Simulation summary

Compound, Symmetry, System, Theory, Remark, Result, experiment
CuGaSiSe4, I-4, -, HSE06, -, computed least direct gap 2.66 eV; computed band gap with spin-orbit coupling 2.57 eV; density 4.80 g/cm³; energy above competing phases 18 meV/atom, CuGaSiSe4 (tetragonal): density 4.71 g/cm³ (calculated from X-ray cell)
NiRh3Zn4, P4/mmm, -, r²SCAN, -, volume 13 Å³ per atom, -
Mg3ZnTe4, I-42m, -, DD-r2SCANH with spin-orbit coupling, -, excess of the least direct gap over the band gap by DD-r2SCANH 0.00 eV, -
BaCa(O2)2, P-1, -, evGW0 from r2SCAN, -, least direct gap by evGW0 6.15 eV, -
Sr3Ni4Cu2P6, Immm, -, r²SCAN, -, magnetic moment 0.0 μB per atom, -
Li5Fe3Ti2O10, P-1, -, r2SCAN+U, -, computed band gap 1.2 eV, -
CaAl2As2O7, R-3c, -, r²SCAN, -, shear modulus 34 GPa; Young's modulus 89 GPa, -
Ti3AlC4, Pm-3m, Ta at infinite dilution, r²SCAN, -, heat of solution of Ta -4.22 eV; heat of solution of Ta at saturation -2.30 eV; change of volume by one atom of Ta 2.9 Å³, -
L12 ScPt3, Pm-3m, (211) surface, PBEsol, -, surface energy 2.4 J/m², -
FeRh6In3 (100), P2_1/m, -, r²SCAN, -, surface energy 1.7 J/m², -
W2GaC (10-10), P6_3/mmc, -, r²SCAN, -, work function 4.2 eV, -
Hf4BN3 (100), Pm-3m, -, r²SCAN, -, adsorption energy of whole N2 in r2SCAN -0.38 eV, -
La2B4O9, P-1, -, "an estimate of Ce³⁺'s light (r2SCAN+U ΔSCF and a learned potential's force constants, scaled to measurement)", -, estimated energy of Ce³⁺'s 5d-4f emission 3.47 eV, -
AgMgInSe3, Cm, -, HSE06, -, computed least direct gap 1.25 eV; computed band gap with spin-orbit coupling 1.21 eV, -
Dy2O3, P-3m1, interstitial Fe, "r2SCAN, against HSE06's band edges", 4f levels left out, "defect's donor level, below the conduction-band bottom 1.22 eV; defect's deepest level, from the nearer band edge 2.52 eV", -
ordered Ga0.75Al0.25Sb, P-43m, -, HSE06, -, computed least direct gap 1.02 eV; computed band gap with spin-orbit coupling 0.79 eV, -
Ti2Ta2NbC5 (10-110), R3m, slab: large, RPBE, -, adsorption energy of H by RPBE -0.19 eV; adsorption energy of Cl by RPBE -1.23 eV; adsorption energy of H less that of Cl by RPBE 1.04 eV, -
V3O7(OH), P2_1/m, -, r2SCAN+rVV10, -, exfoliation energy 23.79 meV/Å², -
Ca16Al24Cr3WO64, I-4, -, HSE06, -, computed band gap 4.1 eV, -
Co3Pd2, I4/mmm, -, r²SCAN, -, largest atomic moment 2.13 μB; magnetisation 1.20 T; size of the spin polarisation at Fermi level 75 %; lead of parallel spins over the best other order 11 meV per magnetic atom, -
HeBa3In2O6, I4/mmm, -, r2SCAN+rVV10, -, bulk modulus 103 GPa, -
CrCu48Sn15, Fmm2, -, r²SCAN, the magnetic order is undecided, largest atomic moment 3.61 μB; magnetisation 0.00 T; size of the spin polarisation at Fermi level 0.00 %; lead of parallel spins over the best other order -4 meV per magnetic atom, -
Cd3(BO3)2 (011), P-1, -, r2SCAN+rVV10, -, surface energy 0.8 J/m², -
ZrO2, Pca21, Sb on Zr's site, "r2SCAN, against HSE06's band edges", -, "defect's acceptor level, above the valence-band top 3.20 eV; defect's deepest level, from the nearer band edge 2.29 eV; peak of the defect's emission 1.97 eV; defect's classical barrier to capture 1.01 eV", -